Simulation summary

1. clean (10-10) surface of AlN, surface Al atom (bonded to 3 N, and to N of the adsorbate; level with the adsorbate-free surface's top heavy atom; one of 2 alike) beside adsorbed HfCp(NMe2)3 (with a ligand detached from its metal), coverage 0.59 per nm²: HSE06 ΔSCF on r2SCAN+rVV10 geometries (remark: its lab check passed, but had no case like this; partly dissociated, with a bond stretched by over 18%; at best metastable, as a reacted form is lower) Al 2p3/2 CLS relative to the substrate component 0.56 eV